reduced-density amorphous InGaZnO4 (ρ = 5.24 g cm⁻³), O atom (bonded to 2 Ga and 2 Zn; to 2 Ga and 1 Zn without the defect; 2.90 Å from the defect) at an O vacancy (charge +2; the missing O was bonded to 1 In, 1 Ga and 1 Zn; nearest metals In at 1.8 Å, Zn at 2.1 Å, Ga at 2.5 Å, Zn at 2.8 Å and Zn at 3.1 Å) by r2SCAN (remark: not checked against measurements; a learned potential made the glass; includes a lasting rearrangement of the glass; without the cell's charged background, about 0.2 eV higher per unit of positive charge; with the core hole its sign may differ) → initial-state contribution to the O 1s binding energy shift from the average over O atoms in the defect-free film 0.55 eV, change in the atom's initial-state O 1s binding energy on introducing the defect 0.36 eV
thermal ALD of RuSi on Ru/Si-terminated CsCl-type RuSi(110) from Ru(Me-amd)2(CO)2, then SiHCl3, then H2, doses: 10 Pa for 2 s then 100 Pa for 10 s then 100 Pa for 10 s, with 5 s purges, Me-amd: N,N'-dimethylacetamidinate by a mean-field microkinetic model on optB88-vdW//rev-vdW-DF2 (worse than guessing on published processes) (remark: this model missed its lab check; growth from the precursor alone may be false; the model has no sink for the precursor's carbon, so any that stays limits growth; some by-products' volatility is assumed; saturation is unsure, as dense layers rebuild the surface; no growth of RuSi, with solid Si3N4 favoured; that may be false, as this functional puts deposition too far uphill) → net Ru growth per cycle at 100 °C 0.00 atoms/nm², net Si growth per cycle at 100 °C 0.055 atoms/nm²